First-principles data

With PET-OMat-S (machine-learned potential), we obtain for CoFe₂Mn₂(010) in Fmmm, orthorhombic (7.9 Å thick layer) a surface energy of 2.34 J/m².